{"formula": "HfZrO4 (HZO)", "sg": "Pc", "case": "substitutional S on the O site (S(O)), on the O site with 1 Hf + 2 Zr neighbours at a mean 2.11 Å, net spin 0 μB at charge 0 and 1 μB at charge -1, in a metastable form at charge 0", "xc": "DD-r²SCAN", "remark": "such values missed their lab check", "vertical excitation energy from the defect level to the CBM, initial charge state -1 [eV]": 1.56}
{"formula": "A-lanthanum oxide", "case": "substitutional Fe on the La site (Fe(La)), net spin 4 μB at charge -1 and 3 μB at charge -2", "xc": "DD-r²SCAN", "remark": "it has rearranged away from the named sites; such values missed their lab check", "vertical excitation energy from the defect level to the CBM, initial charge state -2 [eV]": 2.79}
{"formula": "baddeleyite (zirconia)", "case": "substitutional Se on the O site (Se(O)), on the O site with 4 Zr neighbours at a mean 2.21 Å, net spin 0 μB at charge +6 and 1 μB at charge +5, in a metastable form at charge +6", "xc": "HISS", "remark": "it has rearranged away from the named sites; one charge is never the lowest (negative U); an unsure charge correction; the host also self-traps holes; such values missed their lab check", "vertical valence-band-to-defect transition energy, initial charge +6 [eV]": 4.74}
{"formula": "hexagonal gallium nitride", "case": "N–Sc defect pair (N(i)–Sc(Ga)), net spin 1 μB at charge 0 and 0 μB at charge -1", "xc": "hybrid DFT (HSE06)", "remark": "such energies were too low in their lab check", "vertical excitation energy from the defect level to the CBM, initial charge state -1 [eV]": 1.78, "photon energy of vertical emission on hole capture at charge -1, if radiative [eV]": 1.43}
{"formula": "diamond cubic Si", "sg": "Fd-3m", "case": "N on Si's site next to Sn on Si's site, net spin 1 μB at charge 0 and 0 μB at charge -1", "xc": "HISS", "remark": "such values missed their lab check", "vertical excitation energy from the defect level to the CBM, initial charge state -1 [eV]": 0.49, "photon energy of vertical emission on hole capture at charge -1, if radiative [eV]": 0.94, "vertical valence-band-to-defect transition energy, initial charge 0 [eV]": 1.42}
{"formula": "alpha-quartz silica", "case": "vacancy–Ge defect pair (V(O)–Ge(Si)), net spin 0 μB at charge 0 and 1 μB at charge -1", "xc": "DFT (r2SCAN)", "remark": "the same atoms are lower as another defect; such energies were too low in their lab check", "vertical excitation energy from the defect level to the CBM, initial charge state -1 [eV]": 2.61, "photon energy of vertical emission on hole capture at charge -1, if radiative [eV]": 4.00}
{"formula": "C", "sg": "Fd-3m", "case": "W on C's site, net spin 0 μB at charge -2 and 1 μB at charge -3", "xc": "DFT (r2SCAN)", "remark": "an unsure charge correction; one charge would lose its carrier to a band; such energies were too low in their lab check", "vertical excitation energy from the defect level to the CBM, initial charge state -3 [eV]": 0.07, "photon energy of vertical emission on hole capture at charge -3, if radiative [eV]": 4.29}
{"formula": "HfO2 (hafnium oxide)", "sg": "Pca21", "case": "substitutional C on the O site (C(O)), on the O site with 3 Hf neighbours at a mean 2.10 Å, net spin 0 μB at charge 0 and 1 μB at charge -1, in a metastable form at charge -1", "xc": "DFT (r2SCAN)", "remark": "a lower electronic state was found; such energies were too low in their lab check", "vertical excitation energy from the defect level to the CBM, initial charge state -1 [eV]": 3.90, "photon energy of vertical emission on hole capture at charge -1, if radiative [eV]": 1.04}
{"formula": "HfSiO4", "sg": "I41/amd", "case": "Ni on Hf's site, net spin 2 μB at charge -2 and 1 μB at charge -3", "xc": "DD-r²SCAN", "remark": "such values missed their lab check", "vertical excitation energy from the defect level to the CBM, initial charge state -3 [eV]": 1.78, "photon energy of vertical emission on hole capture at charge -3, if radiative [eV]": 6.80}
{"formula": "sapphire (alumina)", "case": "vacancy–La defect pair (V(O)–La(Al)), net spin 0 μB at charge 0 and 1 μB at charge -1", "xc": "DFT (r2SCAN)", "remark": "such energies were too low in their lab check", "vertical excitation energy from the defect level to the CBM, initial charge state -1 [eV]": 2.28, "photon energy of vertical emission on hole capture at charge -1, if radiative [eV]": 4.87}
{"formula": "zinc-blende GaSb", "sg": "F-43m", "case": "vacancy of Sb, net spin 0 μB at charge +1 and 1 μB at charge 0", "xc": "hybrid DFT (HSE06)", "remark": "one charge is never the lowest (negative U); such energies were too low in their lab check", "vertical excitation energy from the defect level to the CBM, initial charge state 0 [eV]": 0.68, "photon energy of vertical emission on hole capture at charge 0, if radiative [eV]": 0.08}
{"formula": "cubic yttrium oxide", "sg": "Ia-3", "case": "substitutional Si on the Y site (Si(Y)), on the Y site with 6 O neighbours at a mean 2.28 Å, net spin 0 μB at charge -1 and 1 μB at charge -2, in a metastable form at charge -2", "xc": "DFT (r2SCAN)", "remark": "it has rearranged away from the named sites; one charge would lose its carrier to a band; such energies were too low in their lab check", "vertical excitation energy from the defect level to the CBM, initial charge state -2 [eV]": 1.06}
{"formula": "tetragonal germanium dioxide", "case": "missing O atom (V(O)), net spin 0 μB at charge +2 and 1 μB at charge +1", "xc": "DD-r²SCAN", "remark": "one charge is never the lowest (negative U); such values missed their lab check", "vertical excitation energy from the defect level to the CBM, initial charge state +1 [eV]": 3.07, "photon energy of vertical emission on hole capture at charge +1, if radiative [eV]": 1.93}
{"formula": "rutile (titanium dioxide)", "case": "substitutional Mn on the Ti site (Mn(Ti)), net spin 4 μB at charge +1 and 3 μB at charge 0", "xc": "DD-r²SCAN", "remark": "the same atoms are lower as another defect; depends on the cell's size; the host also self-traps holes; such values missed their lab check", "vertical valence-band-to-defect transition energy, initial charge +1 [eV]": 1.52}
{"formula": "wurtzite zinc oxide", "case": "substitutional Fe on the Zn site (Fe(Zn)), net spin 5 μB at charge +1 and 4 μB at charge 0", "xc": "DD-r²SCAN", "remark": "such values missed their lab check", "vertical excitation energy from the defect level to the CBM, initial charge state 0 [eV]": 1.32, "photon energy of vertical emission on hole capture at charge 0, if radiative [eV]": 2.03}
{"formula": "beta-silicon nitride", "sg": "P63/m", "case": "vacancy–C defect pair (V(N)–C(Si)), on the N site with 3 Si neighbours at a mean 1.74 Å, net spin 1 μB at charge -2 and 0 μB at charge -3, in a metastable form at charge -3", "xc": "HISS", "remark": "the same atoms are lower as another defect; such values missed their lab check", "vertical excitation energy from the defect level to the CBM, initial charge state -3 [eV]": 1.04, "photon energy of vertical emission on hole capture at charge -3, if radiative [eV]": 5.58}
{"formula": "beta-gallium oxide", "case": "substitutional Sb on the Ga site (Sb(Ga)), on the Ga site with 6 O neighbours at a mean 2.00 Å, net spin 1 μB at charge +1 and 0 μB at charge 0", "xc": "DFT (r2SCAN)", "remark": "one charge is never the lowest (negative U); such energies were too low in their lab check", "vertical excitation energy from the defect level to the CBM, initial charge state 0 [eV]": 1.60}
{"formula": "bixbyite indium oxide", "sg": "Ia-3", "case": "substitutional Os on the In site (Os(In)), on the In site with 6 O neighbours at a mean 2.18 Å, net spin 2 μB at charge +3 and 3 μB at charge +2, in a metastable form at charge +3", "xc": "hybrid DFT (HSE06)", "remark": "the host also self-traps holes; such energies were too low in their lab check", "vertical valence-band-to-defect transition energy, initial charge +3 [eV]": 1.21}
{"formula": "wurtzite aluminum nitride", "case": "substitutional Cl on the N site (Cl(N)), net spin 0 μB at charge +2 and 1 μB at charge +1", "xc": "DFT (r2SCAN)", "remark": "such energies were too low in their lab check", "vertical excitation energy from the defect level to the CBM, initial charge state +1 [eV]": 2.22, "photon energy of vertical emission on hole capture at charge +1, if radiative [eV]": 2.68}
{"formula": "InGaZnO4 (IGZO)", "sg": "P2/m", "case": "vacancy–W defect pair (V(Ga)–W(In)), with its cations ordered, on the In site with 6 O neighbours at a mean 2.19 Å, net spin 0 μB at charge 0 and 1 μB at charge -1, in a metastable form at charge 0", "xc": "HISS", "remark": "the same atoms are lower as another defect; such values missed their lab check", "vertical excitation energy from the defect level to the CBM, initial charge state -1 [eV]": 2.05, "photon energy of vertical emission on hole capture at charge -1, if radiative [eV]": 2.00}
{"formula": "tetragonal strontium titanate", "sg": "I4/mcm", "case": "substitutional Mo on the Ti site (Mo(Ti)), net spin 2 μB at charge 0 and 3 μB at charge -1", "xc": "HISS", "remark": "depends on the cell's size; may include a distortion of the host itself; such values missed their lab check", "vertical excitation energy from the defect level to the CBM, initial charge state -1 [eV]": 1.61, "photon energy of vertical emission on hole capture at charge -1, if radiative [eV]": 2.45}
{"formula": "MgO (magnesium oxide)", "sg": "Fm-3m", "case": "substitutional Ga on the Mg site (Ga(Mg)), net spin 0 μB at charge +1 and 1 μB at charge 0", "xc": "HISS", "remark": "one charge is never the lowest (negative U); such values missed their lab check", "vertical excitation energy from the defect level to the CBM, initial charge state 0 [eV]": 3.05, "photon energy of vertical emission on hole capture at charge 0, if radiative [eV]": 4.76}
{"formula": "cubic boron nitride", "case": "H interstitial (H(i)), net spin 1 μB at charge 0 and 0 μB at charge -1, in a metastable form at charge -1", "xc": "HISS", "remark": "such values missed their lab check", "vertical excitation energy from the defect level to the CBM, initial charge state -1 [eV]": 2.24, "photon energy of vertical emission on hole capture at charge -1, if radiative [eV]": 4.42}
{"formula": "4H-silicon carbide", "case": "P–C defect pair (P(Si)–C(Si)), on the quasi-cubic site of Si and the quasi-cubic site of Si, net spin 0 μB at charge +1 and 1 μB at charge 0", "xc": "hybrid DFT (HSE06)", "remark": "one charge is never the lowest (negative U); such energies were too low in their lab check", "vertical excitation energy from the defect level to the CBM, initial charge state 0 [eV]": 1.39, "photon energy of vertical emission on hole capture at charge 0, if radiative [eV]": 1.75}
{"formula": "cassiterite (tin dioxide)", "case": "substitutional Cu on the Sn site (Cu(Sn)), net spin 2 μB at charge -1 and 1 μB at charge -2", "xc": "hybrid DFT (HSE06)", "remark": "such energies were too low in their lab check", "vertical excitation energy from the defect level to the CBM, initial charge state -2 [eV]": 1.29, "photon energy of vertical emission on hole capture at charge -2, if radiative [eV]": 1.57}